Calculated properties

## monoclinic HfO2 (space group P21/c), Si on Hf's site
HSE06 results
remark: the host's gap may be too narrow
acceptor ionization energy (0/−): 4.70 eV
trap depth E_c − E_t (0/−): 0.99 eV
trap level E_t − E_v (−/2−): 5.02 eV
trap depth E_c − E_t (−/2−): 0.67 eV

## substitutional defect Cr_S in an unsupported 2H-MoS2 sheet one monolayer thick
r2SCAN+rVV10 + SOC results
remark: such values missed their lab check
trap level E_t − E_v (+/0): 0.25 eV
donor ionization energy (+/0): 1.48 eV
charge-state transition energy E(+1/0) on the absolute vacuum scale: -5.87 eV
acceptor ionization energy (0/−): 1.27 eV
trap depth E_c − E_t (0/−): 0.46 eV
charge-state transition energy E(0/-1) on the absolute vacuum scale: -4.86 eV

## Sn on S's site in free-standing monolayer 1T-HfS2
r2SCAN+rVV10 results
remark: depends on the cell's size; such values missed their lab check
trap level E_t − E_v (+/0): 1.42 eV
donor ionization energy (+/0): 0.21 eV
charge-state transition energy E(+1/0) on the absolute vacuum scale: -5.29 eV

## substitutional defect Si_Mo in an unsupported 2H-MoSe2 sheet one monolayer thick
dielectric-dependent range-separated hybrid r2SCAN results
remark: such values missed their lab check
trap level E_t − E_v (+/0): 0.32 eV
donor ionization energy (+/0): 2.12 eV
charge-state transition energy E(+1/0) on the absolute vacuum scale: -5.67 eV
acceptor ionization energy (0/−): 1.39 eV
trap depth E_c − E_t (0/−): 1.05 eV
charge-state transition energy E(0/-1) on the absolute vacuum scale: -4.60 eV

## rutile GeO2 (space group P42/mnm), C-on-Ge substitution (CGe)
r2SCAN with HSE06 band edges results
remark: a charge may not be stable; an unsure finite-size correction; the host's gap may be too narrow; the carriers probably lie mostly on the host's atoms
trap level E_t − E_v (4+/3+): 0.13 eV
trap depth E_c − E_t (4+/3+): 3.62 eV

## alpha-Al2O3 (space group R-3c), Pd on Al's site, net spin 1 μB at charge -2 and 0 μB at charge -3
DD-r2SCAN results
trap level E_t − E_v (2−/3−): 7.98 eV
trap depth E_c − E_t (2−/3−): 2.17 eV

## O-site N in amorphous Ga-Zn mixed oxide ([Ga]:[Zn] = 2:1), 3-fold O site, pre-defect bonds to Ga of 1.86/1.92/2.02 Å
r2SCAN results
remark: a learned potential made the glass; not checked against measurements, and a related check on crystals missed; one site in one model; includes a lasting rearrangement of the glass
trap level E_t − E_v (+/−): 0.29 eV

## N on Se's site in free-standing monolayer 1T-SnSe2
HSE06 results
remark: such values missed their lab check
trap level E_t − E_v (+/0): 0.89 eV
donor ionization energy (+/0): 0.63 eV
charge-state transition energy E(+1/0) on the absolute vacuum scale: -5.69 eV
acceptor ionization energy (0/−): 1.00 eV
trap depth E_c − E_t (0/−): 0.52 eV
charge-state transition energy E(0/-1) on the absolute vacuum scale: -5.58 eV

## As on S's site in free-standing monolayer 1T-SnS2
dielectric-dependent range-separated hybrid r2SCAN results
remark: such values missed their lab check
trap level E_t − E_v (+/−): 1.80 eV
trap depth E_c − E_t (+/−): 1.79 eV
charge-state transition energy E(+1/-1) on the absolute vacuum scale: -6.23 eV

## anatase TiO2 (space group I41/amd), Ni on Ti's site
G₀W₀@r2SCAN + r2SCAN relaxation energies results
remark: less sure for a partly filled d or f shell; the host's gap is unsure; a doubtful quasiparticle; not converged with the cell's size; not checked against measurements
trap level E_t − E_v (3+/2+): 0.05 eV

## Pb2ZrTiO6 (space group R3m), In on Pb's site, on the 3a site with 9 O neighbours at a mean 2.77 Å
r2SCAN with HSE06 band edges results
remark: the host's gap is unsure; this method missed its lab check
trap level E_t − E_v (+/−): 2.30 eV
trap depth E_c − E_t (+/−): 1.58 eV

## zincblende SiC, La-on-C substitution (LaC)
HSE06 results
remark: a less sure level; less sure for a partly filled d or f shell; not checked against measurements
trap level E_t − E_v (3+/2+): 1.02 eV
trap depth E_c − E_t (3+/2+): 1.21 eV

## A-La2O3, N in an interstitial position (N_i)
r2SCAN with HSE06 band edges results
remark: a lower state may be missing; the guest may have taken a host atom's site; r2SCAN misplaces the host's 4f levels; the host's gap may be too narrow
trap level E_t − E_v (−/3−): 3.15 eV
trap depth E_c − E_t (−/3−): 2.14 eV

## nitrogen substituting for oxygen in amorphous indium gallium zinc oxide (In:Ga:Zn = 1:1:4), O site, first-shell Zn at 1.99, 2.03, 2.04 and 2.09 Å in the undefected cell
r2SCAN results
remark: a learned potential made the glass; not checked against measurements, and a related check on crystals missed; one site in one model
trap level E_t − E_v (+/−): 0.38 eV

## MgO, Cr in an interstitial position (Cr_i)
HSE06 results
remark: a lower state may be missing; less sure for a partly filled d or f shell; the host's gap may be too narrow; this method missed its lab check
trap level E_t − E_v (2+/+): 3.83 eV
trap depth E_c − E_t (2+/+): 2.71 eV
trap level E_t − E_v (+/0): 5.73 eV
donor ionization energy (+/0): 0.81 eV

## in-layer C interstitial defect in free-standing ML 2H-MoTe2
r2SCAN+rVV10 + SOC results
remark: such values missed their lab check
trap level E_t − E_v (2+/+): -0.37 eV
trap depth E_c − E_t (2+/+): 1.41 eV
charge-state transition energy E(+2/+1) on the absolute vacuum scale: -5.32 eV
trap level E_t − E_v (+/0): -0.02 eV
donor ionization energy (+/0): 1.06 eV
charge-state transition energy E(+1/0) on the absolute vacuum scale: -4.97 eV

## bixbyite Y2O3, Mg-on-Y substitution (MgY), Wyckoff position 24d, coordinated by 6 O at an average distance of 2.28 Å
DD-RSH-CAM results
remark: a charge may not be stable; the host's gap may be too wide; this method missed its lab check
trap level E_t − E_v (+/0): 2.27 eV
donor ionization energy (+/0): 4.81 eV
acceptor ionization energy (0/−): 2.29 eV
trap depth E_c − E_t (0/−): 4.79 eV

## AlN, Li-on-Al substitution (LiAl), lowest formation energy configuration for each q
HSE06 results
remark: not checked against measurements
acceptor ionization energy (0/−): 1.08 eV
pressure derivative of the (0/-1) level position above the valence-band maximum: -5 meV/GPa
pressure dependence of the (0/-1) level depth below E_C, d(E_C − E_T)/dP: 49 meV/GPa

## extra Mo atom in organosilicate glass (SiCOH) whose bridges are one-quarter CH2, ensemble mean over amorphous models, lowest-energy site in each
r2SCAN results
remark: not checked against measurements; the glass is a bond-switching model; inside a band
trap level E_t − E_v (3+/2+): -0.73 eV

## O-for-Cl substitution in a freestanding monolayer of BiOCl
r2SCAN+rVV10 + SOC results
remark: the same atoms are lower as another defect; such values missed their lab check
trap level E_t − E_v (2+/+): 0.17 eV
trap depth E_c − E_t (2+/+): 2.68 eV
charge-state transition energy E(+2/+1) on the absolute vacuum scale: -7.57 eV
trap level E_t − E_v (+/0): 0.29 eV
donor ionization energy (+/0): 2.56 eV
charge-state transition energy E(+1/0) on the absolute vacuum scale: -7.45 eV

## vacancy of Mo in free-standing monolayer MoSSe (Janus 2H)
r2SCAN+rVV10 + SOC results
remark: such values missed their lab check
trap level E_t − E_v (+/0): -0.04 eV
donor ionization energy (+/0): 1.64 eV
charge-state transition energy E(+1/0) on the absolute vacuum scale: -5.85 eV
acceptor ionization energy (0/−): 0.88 eV
trap depth E_c − E_t (0/−): 0.72 eV
charge-state transition energy E(0/-1) on the absolute vacuum scale: -4.94 eV

## Al7InN8 (space group Cm), Ti in an interstitial position (Ti_i), chemically ordered alloy
HSE06 results
remark: a lower state may be missing; less sure for a partly filled d or f shell; the host's gap may be too narrow; this method missed its lab check
trap level E_t − E_v (4+/3+): 0.75 eV
trap depth E_c − E_t (4+/3+): 3.80 eV
trap level E_t − E_v (3+/2+): 2.20 eV
trap depth E_c − E_t (3+/2+): 2.35 eV
trap level E_t − E_v (2+/+): 3.76 eV
trap depth E_c − E_t (2+/+): 0.79 eV

## substitutional defect Br_S in an unsupported 2H-WS2 sheet one monolayer thick
HSE06 results
remark: such values missed their lab check
trap level E_t − E_v (+/0): 1.48 eV
donor ionization energy (+/0): 0.88 eV
charge-state transition energy E(+1/0) on the absolute vacuum scale: -4.63 eV
acceptor ionization energy (0/−): 2.41 eV
trap depth E_c − E_t (0/−): -0.05 eV
charge-state transition energy E(0/-1) on the absolute vacuum scale: -3.71 eV

## Ge, substitutional Au impurity (AuGe), net magnetization 0 μB (q = -1), 1 μB (q = -2)
r2SCAN results
remark: the spin is unsure; one charge would lose its carrier to a band; this method missed its lab check
trap level E_t − E_v (−/2−): 0.50 eV
trap depth E_c − E_t (−/2−): -0.05 eV
experiment: Ge (Fd-3m): defect level above the valence band 0.15 eV (for Au, acceptor, second ionization level), defect level below the conduction band 0.2 eV (for Au, acceptor, Au2- ion)

## α-quartz SiO2 (space group P3221), Ge on Si's site
DD-RSH-CAM results
remark: the host's gap may be too wide
trap level E_t − E_v (0/2−): 9.10 eV
trap depth E_c − E_t (0/2−): 1.82 eV

## beta-Si3N4, B–H defect pair (B_Si–H_i), N↑ − N↓ equivalent to 0 μB at q = 0 and 1 μB at q = -1, higher-lying local minimum at q = 0
r2SCAN results
remark: one charge is never the lowest (negative U); this method missed its lab check
acceptor ionization energy (0/−): 3.97 eV
trap depth E_c − E_t (0/−): 1.01 eV

## Se substituting for S in free-standing monolayer 1T-ZrS2
r2SCAN+rVV10 results
remark: such values missed their lab check
trap level E_t − E_v (2+/0): -0.30 eV
trap depth E_c − E_t (2+/0): 1.83 eV
charge-state transition energy E(+2/0) on the absolute vacuum scale: -7.10 eV

## Se-site CH3 substitutional in a freestanding trigonal-prismatic (2H) WSe2 monolayer
HSE06 results
remark: the same atoms are lower as another defect; such values missed their lab check
trap level E_t − E_v (+/0): 1.15 eV
donor ionization energy (+/0): 0.93 eV
charge-state transition energy E(+1/0) on the absolute vacuum scale: -4.33 eV
acceptor ionization energy (0/−): 1.86 eV
trap depth E_c − E_t (0/−): 0.22 eV
charge-state transition energy E(0/-1) on the absolute vacuum scale: -3.62 eV

## GeSi3 (space group P-4m2), Pd-on-Si substitution (PdSi), ordered alloy, Wyckoff position 1c coordinated by 4 Si atoms at 2.36 Å on average
HSE06 results
remark: less sure for a partly filled d or f shell; this method missed its lab check
trap level E_t − E_v (+/0): 0.21 eV
donor ionization energy (+/0): 0.72 eV
acceptor ionization energy (0/−): 0.66 eV
trap depth E_c − E_t (0/−): 0.26 eV

## AlIn3As4 (space group P-43m), Ta-on-Al substitution (TaAl), chemically ordered alloy
DD-RSH-CAM results
remark: spin-orbit coupling matters here, and is left out; less sure for a partly filled d or f shell
trap level E_t − E_v (2+/+): 0.47 eV
trap depth E_c − E_t (2+/+): 0.68 eV
trap level E_t − E_v (+/0): 0.81 eV
donor ionization energy (+/0): 0.35 eV

## Si, substitutional Ce impurity (CeSi)
HSE06 results
remark: not converged with the cell's size; less sure for a partly filled d or f shell; a charge may not be stable; not checked against measurements
trap level E_t − E_v (+/0): 0.61 eV
donor ionization energy (+/0): 0.53 eV
acceptor ionization energy (0/−): 0.72 eV
trap depth E_c − E_t (0/−): 0.42 eV

## ferroelectric orthorhombic ZrO2, As in an interstitial position (As_i)
HSE06 results
remark: a lower state may be missing; the host's gap may be too narrow; this method missed its lab check
trap level E_t − E_v (3+/+): 3.22 eV
trap depth E_c − E_t (3+/+): 2.31 eV